According to DFT (LDA), In2Al5 in C2/m (+1% biaxial strain in the (100) plane, other dimensions held) has a mean nearest-neighbor separation of 2.782 angstrom, a minimum distance from Al to its nearest neighbors of 2.720 angstrom and a longest Al bond length in the first coordination shell of 3.236 angstrom.